Formula	System	Functional	Polarization-averaged intraband plasma energy [eV]	ρ × λ (directional average) [10⁻¹⁶ Ω m²]	E_strain [meV atom⁻¹]	Longitudinal stress in uniaxial tension (+) or compression (−) [GPa]
CsCl-type RuSi	+1.5% strain applied along the [110] axis	DFT (r2SCAN)	5.419	19.11	1.728	3.308